Computed values

crystal	space group	case	experimental value	theory	remark	theoretical bandgap [eV]
monoclinic C2H12Tl2N2	P2_1/c	-	-	HSE06+D3(BJ)	-	4.6
monoclinic intermetallic Au6In5	C2/m	-4.5% uniaxial strain along [100]	-	DFT-HSE06	-	0.0
monoclinic K2Se5 (potassium selenide)	C2/m	at 2 GPa	-	DFT-PBEsol	-	0.3
Sr3Zn4Si2	C2/m	-	-	DFT-HSE06	-	0.0
Ga4Te2SeS	Pm	-1% uniaxial strain along [010]	-	vdW-DF-cx	-	0.6
trigonal InAlN2 (indium aluminum nitride)	P-3m1	-	Al0.5In0.5N (alloy, wurtzite, P63mc): optical gap = 2.56 eV (film, sputtered on sapphire, degenerate n-type 10^20-10^21 cm-3, Burstein-Moss shifted)	HISS	-	2.9
monoclinic CrInTe4 (chromium indium telluride)	P2/m	-3% uniaxial strain along [010]	-	DFT-r2SCAN	-	0.0
TaN	P-62m	+3.6% shear strain between [1-100] and [11-20]	unstrained TaN (ε, hexagonal, P-62m): band gap = 0 eV (a metal, no gap)	DFT-r2SCAN	-	0.0
tetragonal intermetallic LaMnTiPb2	I-4m2	-	-	DFT (LDA)	not the ground state; doubtful	0.0
orthorhombic MgY2O4 (magnesium yttrium oxide)	Cmce	-	-	DFT-r2SCAN	-	4.6
monoclinic LiCsTeBr4Cl2	C2	at 2 GPa	-	evGW0@r²SCAN	-	4.4
trigonal intermetallic Ni5AgIn9	P31m	+1% biaxial strain in the (0001) plane	-	DFT-PBEsol	-	0.0